Calculated properties

| compound | symmetry | system | functional | remark | result |
|---|---|---|---|---|---|
| Mg5SSe4 | I4/mmm, tetragonal | (001) biaxial strain, ε∥ = +1.5%, ε⊥ = 0 | DFT (PBEsol) | - | strain energy 4.238 meV/atom; mean in-plane normal stress in the tension-positive convention 2.270 GPa |
| PbO2 | I4/m, tetragonal | -4.5% [110] uniaxial strain, lateral dimensions fixed | r2SCAN meta-GGA | - | strain energy 9.693 meV/atom; uniaxial stress (tension positive) -3.926 GPa |
| zinc-blende InP | F-43m, cubic | (110) biaxial strain, ε∥ = -2.25%, ε⊥ = 0 | TM | - | strain energy 14.08 meV/atom; mean in-plane normal stress in the tension-positive convention -4.042 GPa |
| TiSiC2 | P-4m2, tetragonal | -2% [001] uniaxial strain | MACE-MPA-0 (machine-learned potential) | - | strain energy 2.204 meV/atom; uniaxial stress (tension positive) -3.045 GPa |
| InGaSb2 | P-4m2, tetragonal | applied [110]–[001] shear of +3.6% | r2SCAN meta-GGA | - | strain energy 4.302 meV/atom; shear stress τ 1.199 GPa |
| GaAlP2 | R3m, rhombohedral | -0.75% (0001) biaxial strain | N12 | - | strain energy 1.575 meV/atom; mean in-plane normal stress in the tension-positive convention -1.573 GPa |
| InSn | P4/mmm, tetragonal | -2% [100] uniaxial strain | DFT-LDA | doubtful: the k-mesh, or the interpolation on it, may be too coarse | strain energy 2.593 meV/atom; uniaxial stress (tension positive) -1.761 GPa |
| MgCd2HgSe4 | I-42m, tetragonal | -2.4% (001) biaxial strain | r2SCAN meta-GGA | - | strain energy 4.537 meV/atom; mean in-plane normal stress in the tension-positive convention -1.093 GPa |
| delafossite CuAlO2 | R-3m, rhombohedral | (10-10) biaxial strain, ε∥ = +3%, ε⊥ = 0 | rigid-ion Morse (force field) | - | strain energy 28.37 meV/atom; mean in-plane normal stress in the tension-positive convention 13.91 GPa |
| In6NP4As | R3, rhombohedral | (0001) biaxial strain, ε∥ = +2%, ε⊥ = 0 | r2SCAN meta-GGA | - | strain energy 9.995 meV/atom; mean in-plane normal stress in the tension-positive convention 3.142 GPa |
| Mg2STe | R3m | +4.5% shear strain between [1-100] and [0001] | r2SCAN meta-GGA | - | strain energy 2.358 meV/atom; shear stress τ 0.611 GPa |
| rhombohedral ZnIn2S4 | R3m, rhombohedral | +1% (0001) biaxial strain | r²SCAN+D3(BJ)-ATM | - | strain energy 1.838 meV/atom; mean in-plane normal stress in the tension-positive convention 1.278 GPa |